First-principles data

[harmonic transition-state theory on optB88-vdW//rev-vdW-DF2] surface reaction AlH2Br* → AlH2* + Br* on aluminum-terminated D023-ZrAl3(110) (remark: the same calculation in rev-vdW-DF2 missed its lab check on barriers): log10 of the forward rate constant in s⁻¹ at 200 °C = 10.4, log10 of the forward rate constant in s⁻¹ at 300 °C = 10.8, log10 of the forward rate constant in s⁻¹ at 400 °C = 11.1, log10(k_rev/s⁻¹) at 300 °C, per site at unit coverages = 11.1, log10 γ at 300 °C, γ = reaction probability per gas-surface collision = 0.0
[harmonic transition-state theory on optB88-vdW//rev-vdW-DF2] elementary step MoO2I2* → MoO2I* + I* on NH-covered Mo(110) with 10.7 preadsorbed NH per nm², simulation cell of 1.12 nm² in the surface plane (remark: the same calculation in rev-vdW-DF2 missed its lab check on clean surfaces' barriers; the layer rearranges into a higher form than its reference, and a lower one may exist; may be too fast, as any rise to the separated fragments isn't counted): log10 of the forward rate constant in s⁻¹ at 200 °C = 2.4, log10 of the forward rate constant in s⁻¹ at 300 °C = 4.2, log10 of the forward rate constant in s⁻¹ at 400 °C = 5.5, log10 of the reactive sticking probability at 300 °C, assuming no blocking by the layer = 0.0
[harmonic transition-state theory on optB88-vdW//rev-vdW-DF2] O2* → 2 O* over hfac-covered Ir(211) at an hfac density of 1.6 nm⁻², 1.82 nm² cell, hfac: hexafluoroacetylacetonate (remark: the same calculation in rev-vdW-DF2 missed its lab check on clean surfaces' barriers): log10 of the forward rate constant in s⁻¹ at 200 °C = 13.0, log10 of the forward rate constant in s⁻¹ at 300 °C = 13.1, log10 of the forward rate constant in s⁻¹ at 400 °C = 13.1, log10(k_rev/s⁻¹) at 300 °C, per site at unit coverages = -4.2
[harmonic transition-state theory on rev-vdW-DF2] the reaction Si2Cl6* → 2 SiCl3* on Co/Si-terminated CoSi(100) precovered with 3.4 PF3 per nm², 1.17 nm² cell (remark: this method missed its lab check on clean surfaces' barriers; the barrier may be far too high, as the path may not begin at the reactant's lowest pose; may be too fast, as any rise to the separated fragments isn't counted; further bonds break past the saddle): log10 of the forward rate constant in s⁻¹ at 200 °C = -7.1, log10 of the forward rate constant in s⁻¹ at 300 °C = -3.6, log10 of the forward rate constant in s⁻¹ at 400 °C = -1.2, log10 of the reactive sticking probability at 300 °C, assuming no blocking by the layer = -13.0
[harmonic transition-state theory on optB88-vdW//rev-vdW-DF2] elementary step HCN* + * → CH* + N* on NiAl(100) with Al termination (remark: the same calculation in rev-vdW-DF2 missed its lab check on barriers): log10 of the forward rate constant in s⁻¹ at 200 °C = -0.4, log10 of the forward rate constant in s⁻¹ at 300 °C = 2.0, log10 of the forward rate constant in s⁻¹ at 400 °C = 3.7, log10(k_rev/s⁻¹) at 300 °C, per site at unit coverages = -5.9, log10 γ at 300 °C, γ = reaction probability per gas-surface collision = 0.0
[harmonic transition-state theory on RPBE//rev-vdW-DF2] reaction HfH(cyclo[CCHCHCHCH])(Cp)* → HfH(cyclo[CCHCHCHCH])* + (Cp)* on Hf/N-terminated HfN(100): log10 of the forward rate constant in s⁻¹ at 200 °C = 2.9, log10 of the forward rate constant in s⁻¹ at 300 °C = 4.7, log10 of the forward rate constant in s⁻¹ at 400 °C = 6.0, log10(k_rev/s⁻¹) at 300 °C, per site at unit coverages = 7.8
[harmonic transition-state theory on rev-vdW-DF2] splitting of adsorbed SiHN(C(CH3)(NCH3))(CH3) into surface-bound SiH and N,N'-dimethylacetamidinate fragments on the CoSi2(110) face terminated by both cobalt and silicon, Me-amd: N,N'-dimethylacetamidinate (remark: this method missed its lab check on barriers; the barrier may be too low, as DFT didn't follow the whole path; an earlier saddle may be higher): log10 of the forward rate constant in s⁻¹ at 200 °C = 9.9, log10 of the forward rate constant in s⁻¹ at 300 °C = 10.5, log10 of the forward rate constant in s⁻¹ at 400 °C = 10.9, log10(k_rev/s⁻¹) at 300 °C, per site at unit coverages = 4.4
[harmonic transition-state theory on rev-vdW-DF2] Ru(acac)2(CO)2* -> Ru(acac)2(CO)* + CO* on Ru(10-15), Al precoverage 5.9 per nm², 1.69 nm² cell, acac: acetylacetonate (remark: this method missed its lab check on clean surfaces' barriers; may be too fast, as any rise to the separated fragments isn't counted): log10 of the forward rate constant in s⁻¹ at 200 °C = 1.9, log10 of the forward rate constant in s⁻¹ at 300 °C = 3.8, log10 of the forward rate constant in s⁻¹ at 400 °C = 5.2, log10 γ at 300 °C, γ = reaction probability per gas-surface collision = 0.0
[harmonic transition-state theory on r2SCAN+rVV10//rev-vdW-DF2] reaction Ni(tmeda)Cl2* + Si* → Ni(tmeda)Cl* + SiCl* on Ni/Si-terminated NiSi(111) precovered with 2.6 Si per nm², 1.54 nm² cell, tmeda: tetramethylethylenediamine (remark: the same calculation in rev-vdW-DF2 missed its lab check on clean surfaces' barriers; an adsorbed state may be short-lived; may be too fast, as any rise to the separated fragments isn't counted; further bonds break past the saddle): log10 k_fwd (s⁻¹ per site, unit coverages) at 200 °C = 4.2, log10 k_fwd (s⁻¹ per site, unit coverages) at 300 °C = 5.7, log10 k_fwd (s⁻¹ per site, unit coverages) at 400 °C = 6.7
[harmonic transition-state theory on optB88-vdW//rev-vdW-DF2] reaction RhCl(CO)2* + Al* → Rh(CO)2* + AlCl* on Rh(111) precovered with 11.9 Al per nm², simulation cell of 1.01 nm² in the surface plane (remark: the same calculation in rev-vdW-DF2 missed its lab check on clean surfaces' barriers; a bond is so stretched that an adsorbate may be little more than its pieces; an adsorbed state may be short-lived; it may split as it lands; the surface itself rearranges; the layer rearranges into a higher form than its reference, and a lower one may exist; the search may have missed a lower arrangement of the layer; the barrier may be too low, as DFT didn't follow the whole path; no saddle, as the path falls straight to the products; may be too fast, as any rise to the separated fragments isn't counted): log10 k_fwd (s⁻¹ per site, unit coverages) at 200 °C = 10.6, log10 k_fwd (s⁻¹ per site, unit coverages) at 300 °C = 10.9, log10 k_fwd (s⁻¹ per site, unit coverages) at 400 °C = 11.1
[harmonic transition-state theory on rev-vdW-DF2] the reaction Cu(dmap)2* → Cu(dmap)* + dmap* on Al-terminated θ-CuAl2(001) precovered with 2.7 CH3CH(CH2)CH3 per nm², 1.83 nm² cell, dmap: 1-dimethylamino-2-propoxide (remark: this method missed its lab check on clean surfaces' barriers; the surface itself rearranges; the layer rearranges into a higher form than its reference, and a lower one may exist; the search may have missed a lower arrangement of the layer; may be too fast, as any rise to the separated fragments isn't counted): log10 of the forward rate constant in s⁻¹ at 200 °C = 11.7, log10 of the forward rate constant in s⁻¹ at 300 °C = 11.8, log10 of the forward rate constant in s⁻¹ at 400 °C = 11.9
[harmonic transition-state theory on optB88-vdW//rev-vdW-DF2] CH3NCH* → CH2NCH* + H* step on the (001) face of Al/Cu-terminated η2-CuAl, indexed with b < c < a (remark: the same calculation in rev-vdW-DF2 missed its lab check on barriers; the barrier may be too low, as DFT didn't follow the whole path): log10 of the forward rate constant in s⁻¹ at 200 °C = 2.2, log10 of the forward rate constant in s⁻¹ at 300 °C = 4.0, log10 of the forward rate constant in s⁻¹ at 400 °C = 5.2, log10(k_rev/s⁻¹) at 300 °C, per site at unit coverages = 6.3
[harmonic transition-state theory on RPBE//rev-vdW-DF2] reaction SiBr* + H* → HBr* + Si* on Si-terminated ZrSi2(021) (axes c < a < b) (remark: only an estimate, as no saddle converged): log10 k_fwd (s⁻¹ per site, unit coverages) at 200 °C = -5.0, log10 k_fwd (s⁻¹ per site, unit coverages) at 300 °C = -1.9, log10 k_fwd (s⁻¹ per site, unit coverages) at 400 °C = 0.3, log10(k_rev/s⁻¹) at 300 °C, per site at unit coverages = 12.2
[harmonic transition-state theory on optB88-vdW//rev-vdW-DF2] reaction Ti(N(CH3)2)3(Cp)* → Ti(N(CH3)2)3* + (Cp)* on Si-terminated C54-TiSi2(111) precovered with 8.8 Si per nm², simulation cell of 1.82 nm² in the surface plane (remark: the same calculation in rev-vdW-DF2 missed its lab check on clean surfaces' barriers; the search may have missed a lower arrangement of the layer; may be too fast, as any rise to the separated fragments isn't counted): log10 of the forward rate constant in s⁻¹ at 200 °C = 1.6, log10 of the forward rate constant in s⁻¹ at 300 °C = 3.9, log10 of the forward rate constant in s⁻¹ at 400 °C = 5.4, log10 γ at 300 °C, γ = reaction probability per gas-surface collision = -3.6
[harmonic transition-state theory on RPBE//rev-vdW-DF2] the reaction MoO2Br2* + Si* → MoO2Br* + SiBr* on Mo/Si-terminated tetragonal MoSi2(110): log10 k_fwd (s⁻¹ per site, unit coverages) at 200 °C = 4.7, log10 k_fwd (s⁻¹ per site, unit coverages) at 300 °C = 6.3, log10 k_fwd (s⁻¹ per site, unit coverages) at 400 °C = 7.4, log10(k_rev/s⁻¹) at 300 °C, per site at unit coverages = 8.3
[harmonic transition-state theory on rev-vdW-DF2] conversion of adsorbed C2H2 to 2 CH adsorbates on the (210) surface of HfSi (Si-terminated, axis order b < c < a) (remark: this method missed its lab check on barriers): log10 of the forward rate constant in s⁻¹ at 200 °C = 0.7, log10 of the forward rate constant in s⁻¹ at 300 °C = 2.9, log10 of the forward rate constant in s⁻¹ at 400 °C = 4.5, log10(k_rev/s⁻¹) at 300 °C, per site at unit coverages = 2.0, log10 γ at 300 °C, γ = reaction probability per gas-surface collision = 0.0
[harmonic transition-state theory on rev-vdW-DF2] reaction Ru(acac)2(CO)2* → Ru(acac)2(CO)* + CO* on Al-terminated RuAl(100) precovered with 11.2 H per nm², 1.61 nm² cell, acac: acetylacetonate (remark: this method missed its lab check on clean surfaces' barriers; may be too fast, as any rise to the separated fragments isn't counted): log10 of the forward rate constant in s⁻¹ at 200 °C = 2.5, log10 of the forward rate constant in s⁻¹ at 300 °C = 4.5, log10 of the forward rate constant in s⁻¹ at 400 °C = 5.8
[harmonic transition-state theory on RPBE//rev-vdW-DF2] SiH2Cl2(ads) → SiH2Cl(ads) + Cl(ads) on NbSi2(10-12) (Si termination, Br precoverage 6.5 nm⁻²), simulation cell of 1.53 nm² in the surface plane (remark: the surface itself rearranges; an adsorbed state may be short-lived; the layer rearranges into a higher form than its reference, and a lower one may exist; only an estimate, as no saddle converged; the reactant is unbound in this method, so this means little): log10 of the forward rate constant in s⁻¹ at 200 °C = -9.6, log10 of the forward rate constant in s⁻¹ at 300 °C = -6.0, log10 of the forward rate constant in s⁻¹ at 400 °C = -3.5